Simulation summary

G0W0@r²SCAN (with r²SCAN's spin-orbit coupling added) run on ScPSe4 [C2/m] finished: calculated least direct gap by G0W0 with spin-orbit coupling = 2.35 eV, calculated excess of the least direct gap over the band gap by G0W0 with spin-orbit coupling = 0.05 eV
G0W0@r²SCAN (with r²SCAN's spin-orbit coupling added) run on ZnBeSe2 [P-4m2, #115] finished: calculated least direct gap by G0W0 with spin-orbit coupling = 3.91 eV, calculated excess of the least direct gap over the band gap by G0W0 with spin-orbit coupling = 0.00 eV
G0W0@r²SCAN (with r²SCAN's spin-orbit coupling added) run on titanium(II) bromide [P63/mmc, #194] finished: calculated least direct gap by G0W0 with spin-orbit coupling = 1.30 eV, calculated excess of the least direct gap over the band gap by G0W0 with spin-orbit coupling = 0.27 eV
G0W0@r²SCAN (with r²SCAN's spin-orbit coupling added) run on Li4In3AlGe4 [P-43m] finished: calculated least direct gap by G0W0 with spin-orbit coupling = 0.64 eV, calculated excess of the least direct gap over the band gap by G0W0 with spin-orbit coupling = 0.02 eV
G0W0@r²SCAN (with r²SCAN's spin-orbit coupling added) run on bismuth trioxide [Pccn, #56] finished: calculated least direct gap by G0W0 with spin-orbit coupling = 3.55 eV, calculated excess of the least direct gap over the band gap by G0W0 with spin-orbit coupling = 0.00 eV
G0W0@r²SCAN (with r²SCAN's spin-orbit coupling added) run on ordered Ge0.75Si0.25O2 [Cmmm, #65] finished: calculated least direct gap by G0W0 with spin-orbit coupling = 5.38 eV, calculated excess of the least direct gap over the band gap by G0W0 with spin-orbit coupling = 0.00 eV
G0W0@r²SCAN (with r²SCAN's spin-orbit coupling added) run on scheelite-type SrMoO4 [I41/a] finished: calculated least direct gap by G0W0 with spin-orbit coupling = 6.22 eV, calculated excess of the least direct gap over the band gap by G0W0 with spin-orbit coupling = 0.00 eV
G0W0@r²SCAN (with r²SCAN's spin-orbit coupling added) run on CsLaCd2Te2S2 [R-3m, #166] finished: calculated least direct gap by G0W0 with spin-orbit coupling = 2.58 eV, calculated excess of the least direct gap over the band gap by G0W0 with spin-orbit coupling = 0.00 eV
G0W0@r²SCAN (with r²SCAN's spin-orbit coupling added) run on NH4AlGeO4 [Pna21, #33] finished: calculated least direct gap by G0W0 with spin-orbit coupling = 7.40 eV
G0W0@r²SCAN (with r²SCAN's spin-orbit coupling added) run on Na4CaBi2 [R-3m] finished: calculated least direct gap by G0W0 with spin-orbit coupling = 0.60 eV, calculated excess of the least direct gap over the band gap by G0W0 with spin-orbit coupling = 0.00 eV
G0W0@r²SCAN (with r²SCAN's spin-orbit coupling added) run on TlTaW2Se6 [P-62m, #189] finished: calculated least direct gap by G0W0 with spin-orbit coupling = 1.25 eV, calculated excess of the least direct gap over the band gap by G0W0 with spin-orbit coupling = 0.30 eV
G0W0@r²SCAN (with r²SCAN's spin-orbit coupling added) run on Ca3In2Si3O12 garnet finished: calculated least direct gap by G0W0 with spin-orbit coupling = 6.74 eV, calculated excess of the least direct gap over the band gap by G0W0 with spin-orbit coupling = 0.00 eV